{"formula": "Zn₂CoFeHf₈", "sg": "No. 139", "xc": "DFT (r2SCAN)", "magnetic moment per atom [Bohr magnetons per atom]": 0.11}
{"formula": "HgEu", "sg": "No. 221", "xc": "DFT (r2SCAN)", "magnetic moment per atom [Bohr magnetons per atom]": 3.53}
{"formula": "Rh₂FeHf₃", "sg": "No. 123", "case": "(110) facet, slab thickness = 8.8 Å", "xc": "DFT (PBEsol)", "magnetic moment per atom [Bohr magnetons per atom]": 0.00}
{"formula": "Sr2CuWO6", "sg": "I4/m", "case": "(100) surface, 8.0 Å film", "xc": "DFT (LDA)", "magnetic moment per atom [Bohr magnetons per atom]": 0.00}
{"formula": "Ga₄Mn₃", "sg": "No. 166", "xc": "r2SCAN+rVV10", "magnetic moment per atom [Bohr magnetons per atom]": 1.20}
{"formula": "ZrCoPt2", "sg": "I4/mmm", "case": "(100) surface, 3.9 Å film", "xc": "r2SCAN+rVV10", "magnetic moment per atom [Bohr magnetons per atom]": 0.37}
{"formula": "CeOBiS2", "sg": "P4/nmm", "xc": "DFT (r2SCAN)", "magnetic moment per atom [Bohr magnetons per atom]": 0.15}
{"formula": "AgCuPt₂Mn₄", "sg": "No. 21", "xc": "hybrid DFT (HSE06)", "remark": "not the ground state", "magnetic moment per atom [Bohr magnetons per atom]": 2.28}
{"formula": "Ir₂FeW", "sg": "No. 139", "xc": "DFT (PBEsol)", "magnetic moment per atom [Bohr magnetons per atom]": 0.54}
{"formula": "InAlGa₂Mn₂", "sg": "No. 38", "xc": "DFT (PBEsol)", "magnetic moment per atom [Bohr magnetons per atom]": 0.46}
{"formula": "Co₂CuSrF₈", "sg": "No. 65", "xc": "hybrid DFT (HSE06)", "magnetic moment per atom [Bohr magnetons per atom]": 0.58}
{"formula": "Mg2Sc2MnS6", "sg": "C2/m", "xc": "DFT (r2SCAN)", "magnetic moment per atom [Bohr magnetons per atom]": 0.45}
{"formula": "CuY₂S₂Te₂O₁₄", "sg": "No. 2", "xc": "B3LYP", "magnetic moment per atom [Bohr magnetons per atom]": 0.05}
{"formula": "RuCrNb₂", "sg": "No. 123", "case": "(110) facet, slab thickness = 4.4 Å", "xc": "mBEEF", "magnetic moment per atom [Bohr magnetons per atom]": 0.45}
{"formula": "AgPd₆Fe₂", "case": "(001)-oriented film, thickness ≈ 8 Å, indices referred to the ordered cell, Ni substituted for the outermost Fe", "xc": "MS0", "magnetic moment per atom [Bohr magnetons per atom]": 0.48}
{"formula": "manganese ditelluride (MnTe₂)", "sg": "No. 164", "xc": "r2SCAN+rVV10", "magnetic moment per atom [Bohr magnetons per atom]": 1.04}